First-principles data

When a carbon-on-nitrogen substitution (site 2 of 4) in BaCa$_{3}$Zn$_{2}$N$_{4}$ in Amm2 (on 1 of 12 sublattice sites) is calculated with PW91 (remark: doubtful: the moment doesn't fit the electron count, so bands are partly filled on this k-mesh), the theoretical widest DOS gap near the Fermi level E$_{F}$ is 0.416 eV and the theoretical HOMO-LUMO gap is 0.000 eV.

When a neutral Sb vacancy in SrHfSb2 in R-3m (28-atom cell, from the pure elements) is calculated with r2SCAN, the defect formation enthalpy ΔH$_{f}$ is 3.27 eV.

When a 2D slab of MnNiP$_{2}$S$_{6}$ in C2 (1-layer) is calculated with rev-vdW-DF2, the mean nearest-neighbour (NN) spacing is 2.142 Å, the height difference Δz between the highest and lowest atoms is 3.170 Å and the lattice constant a is 5.890 Å.

We ran r2SCAN on a zirconium-on-scandium substitution in ScTe in P6$_{3}$/mmc (6.25% Zr doping) and found that its DOS within ~0.4 eV of E$_{F}$ is 0.664 states/eV per atom.

We ran r2SCAN on PdIrCo6 in Pmm2 (remark: doubtful: it includes the strain energy of another functional's geometry) and found that its excess enthalpy over a mechanical mixture of P-6m2 IrCo$_{3}$ and P-6m2 PdCo$_{3}$ is 24.11 meV atom⁻¹.

We ran HSE06@PBE on MgZnSSe in P3m1 and found that its theoretical energy gap is 2.59 eV.

When a neutral Zr vacancy in HfZrSe4 in I-4m2 (30-atom cell) is calculated with PBEsol (remark: doubtful: the moment doesn't fit the electron count, so bands are partly filled on this k-mesh), the theoretical HOMO-LUMO gap is 0.000 eV.

When the (010) Ta$_{2}$W$_{2}$Mo surface in Fmm2 (film thickness 9.1 Å) is calculated with r2SCAN (remark: doubtful: it includes the strain energy of another functional's geometry), the surface formation energy is 2.95 J/m2.

We ran PBE+D3(BJ) on Hf$_{3}$Se$_{5}$Te in R3 and found that its atomic volume is 25.2 Å3/atom.

When a nickel-on-cobalt substitution (next to 12 Co) in FeCo$_{3}$ in P4/mmm (on 1 of 24 sublattice sites) is calculated with r2SCAN, the energy of substitution is 0.11 eV.

We ran PBEsol on Sc$_{2}$PtZn in Fm-3m and found that its lattice constant a is 6.544 Å, its ρ is 8.304 g/cc, its mean nearest-neighbour (NN) spacing is 2.834 Å and its minimum atomic pair distance r$_{min}$ is 2.834 Å.

We ran PBEsol+D3 on the (11-20) CuPt-ordered Ga$_{2}$PAs surface (film thickness 6.0 Å) and found that its E$_{vac}$ − E$_{VBM}$ is 5.17 eV.